DFT results

crystal & symmetry & case & functional & remark & result \\
\hline
LuPdIn & P-62m & crystal structure from r2SCAN & HSE06 + Boltzmann transport with a constant relaxation time & the same calculation in r2SCAN missed its lab check on Hall coefficients for a constant mean free path; the mean Hall coefficient's sign depends on the scattering that is assumed; so anisotropic that a polycrystal's value can lie far from the mean & ordinary weak-field Hall coefficient at 295 K (negative if electron-like) (field along a) 1.30 ×10⁻¹⁰ m³/C; ordinary weak-field Hall coefficient at 295 K (negative if electron-like) (field along c) 5.66 ×10⁻¹⁰ m³/C; ordinary weak-field Hall coefficient at 295 K (negative if electron-like) (averaged over directions) 2.75 ×10⁻¹⁰ m³/C \\
gas-phase abstraction Ru(C6H6)(chd) + NH2 → Ru(cyclo[CH2CHCHCHCHCH])(C6H6) + NH3 & - & chd: 1,3-cyclohexadiene & transition-state theory with Eckart tunneling on ωB97M-V//ωB97X-D3(BJ) & not checked against measurements & log10 of the reaction probability per collision (100 °C, high-pressure limit) -6.1; log10 of the reaction probability per collision (200 °C, high-pressure limit) -5.8; log10 of the reaction probability per collision (300 °C, high-pressure limit) -5.6; log10 of the reaction probability per collision (400 °C, high-pressure limit) -5.4 \\
α-quartz SiO₂ & P3₂21 & B-H pair (B_Si–Hᵢ), total magnetic moment 1 μB for q = +1 and 0 μB for q = 0 & HSE06 hybrid DFT & such values missed their lab check & relaxation energy (charge 0, from the geometry of charge +1) 1.75 eV \\
amorphous 2:1:1 indium-gallium-zinc oxide & - & In atom (bonded to 4 O and 1 H; to 5 O without the defect; 2.41 Å from the defect) at an O vacancy holding one H (charge +1; as H on metal; the missing O was bonded to 3 In and 1 Zn; nearest metals Zn at 1.9 Å, In at 2.1 Å, In at 2.5 Å, In at 2.6 Å and Zn at 3.5 Å) & r2SCAN meta-GGA & such values missed their lab check, which had only other elements; a learned potential made the glass & quadrupole coupling C_Q of ¹¹⁵In 292 MHz; field-gradient asymmetry η 0.73 \\